Simulation summary

α-quartz SiO2(0001) with a geminal silanol surface concentration of 9.7 × 10¹⁴ cm⁻², Cl atom (bonded to Ta; Cl-Ta 2.31 Å; one of 4 alike) of intact adsorbed TaCl5, areal coverage of 0.70 per square nanometer | r²SCAN+rVV10 | perpendicular height above the outermost heavy atom of the adsorbate-free substrate 2.5 Å
bare Ir(111) surface, Cl atom (in Cl3MoO; bonded to Mo, and to Ir of the surface; Cl-Mo 2.51 Å, Cl-surface Ir 2.40 Å) of reacted MoOCl4 (split into Cl3MoO (on Ir) and Cl (on Ir)), areal coverage of 0.98 per square nanometer | r²SCAN+rVV10 (remark: other products may be lower) | perpendicular height above the outermost heavy atom of the adsorbate-free substrate 2.4 Å
Si(100)-(2×1), with one Cl on each dimer atom, F atom (bonded to Si of the surface; F-surface Si 1.58 Å; one of 2 alike) of reacted NF3 (split into N (on Si) and 3 × F (on Si)), coverage 0.85 per nm² | r²SCAN+rVV10 (remark: other products may be lower) | perpendicular height above the outermost heavy atom of the adsorbate-free substrate 0.0 Å
hydroxylated (-111) face of monoclinic-phase HfO2 bearing 2.3 terminal and 2.3 bridging OH groups per square nanometer, F atom (bonded to Mo; F-Mo 1.86 Å) of intact adsorbed MoF6, areal coverage of 0.76 per square nanometer | r²SCAN+rVV10 (remark: partly dissociated, with a bond stretched by over 18%) | perpendicular height above the outermost heavy atom of the adsorbate-free substrate 2.2 Å
bare RuAl(110), Ru atom (bonded to 7 C, and to 2 Al and 2 Ru of the surface) of intact adsorbed Ru(EtCp)2, coverage 1.00 per nm² | r²SCAN+rVV10 (remark: partly dissociated, with a bond stretched by over 18%; at best metastable, as a reacted form is lower) | perpendicular height above the outermost heavy atom of the adsorbate-free substrate 2.3 Å
bare Mo(110) surface, N atom (in C8H24N4Ta; bonded to 2 C and Ta, and to Mo of the surface; N-C 1.46 to 1.47 Å, N-Ta 2.15 Å, N-surface Mo 2.27 Å) of reacted Ta(NMe2)5 (split into C8H24N4Ta (on Mo) and C2H6N (on Mo)), areal coverage of 0.89 per square nanometer | r²SCAN+rVV10 (remark: other products may be lower) | perpendicular height above the outermost heavy atom of the adsorbate-free substrate 2.4 Å
F/a-Al2O3 at 7.2 F atoms nm⁻², F atom (bonded to Si, and to Al of the surface; F-Si 1.81 Å, F-surface Al 1.76 Å; one of 2 alike) of intact adsorbed SiF4, areal coverage of 0.90 per square nanometer | r²SCAN+rVV10 (remark: one small patch, and a learned potential made the glass; the surface is metastable, as it has a lower form; at best metastable, as a reacted form is lower; a bond of the surface opens) | perpendicular height above the outermost heavy atom of the adsorbate-free substrate -0.4 Å
bare Ru(0001) surface, C atom (in C8H20N2Si; bonded to N and 3 C; C-N 1.48 Å, C-C 1.53 Å) of reacted SiH2(NHtBu)2 (split into C8H21N2Si (on Ru) and H (on Ru)), areal coverage of 0.63 per square nanometer | r²SCAN+rVV10 (remark: other products may be lower) | perpendicular height above the outermost heavy atom of the adsorbate-free substrate 4.3 Å
bare NiAl (110) substrate, Cl atom (in Cl3MoO; bonded to Mo, and to Al of the surface; Cl-Mo 2.52 Å, Cl-surface Al 2.44 Å) of reacted MoOCl4 (split into Cl3MoO (on Al and Ni) and Cl (on Al and Ni)), areal coverage of 1.08 per square nanometer | r²SCAN+rVV10 (remark: other products may be lower) | perpendicular height above the outermost heavy atom of the adsorbate-free substrate 2.6 Å
clean monoclinic ZrO2(-111) surface, N atom (in C6H18N3Zr; bonded to 2 C and Zr, and to Zr of the surface; N-C 1.46 to 1.47 Å, N-Zr 2.22 Å, N-surface Zr 2.37 Å) of reacted Zr(NMe2)4 (split into C6H18N3Zr (on O and Zr) and C2H6N (on Zr)), areal coverage of 0.75 per square nanometer | r²SCAN+rVV10 (remark: other products may be lower) | perpendicular height above the outermost heavy atom of the adsorbate-free substrate 1.3 Å
bare C54-TiSi2(001), In atom (in C2H6In; bonded to 2 C, and to 2 Si and 2 Ti of the surface) of reacted InMe3 (split into C2H6In (on Si and Ti) and CH3 (on Si)), coverage 0.64 per nm² | r²SCAN+rVV10 (remark: the thin slab distorts; the surface is metastable, as it has a lower form; other products may be lower) | perpendicular height above the outermost heavy atom of the adsorbate-free substrate 2.0 Å